We ran r2SCAN+rVV10 on monoclinic C9H5N2NiS2 (space group No. 15) and found that its electric field gradient V_zz at Ni is 11.5 ×10²¹ V/m², its asymmetry parameter of the electric field gradient at Ni is 0.96, its Ni quadrupolar coupling magnitude is 45.0 MHz and its highest ν_NQR(Ni) is 25.7 MHz.
We ran r2SCAN+rVV10 on monoclinic AlRb6As3 (space group No. 11) and found that its electric field gradient V_zz at Al is 4.77 ×10²¹ V/m², its asymmetry parameter of the electric field gradient at Al is 0.18, its Al quadrupolar coupling magnitude is 16.9 MHz and its highest ν_NQR(Al) is 5.04 MHz.
When monoclinic Sc6C2O2N (space group No. 12) is calculated with DFT-r2SCAN, the electric field gradient V_zz at C is 0.51 ×10²¹ V/m², the asymmetry parameter of the electric field gradient at C is 0.19, the electric field gradient V_zz at O is -1.03 ×10²¹ V/m², the asymmetry parameter of the electric field gradient at O is 0.26, the O quadrupolar coupling magnitude is 0.639 MHz and the highest ν_NQR(O) is 0.189 MHz.
We ran r2SCAN+rVV10 on monoclinic C2H6Cd (space group No. 14) and found that its electric field gradient V_zz at Cd is -52.3 ×10²¹ V/m² and its asymmetry parameter of the electric field gradient at Cd is 0.07.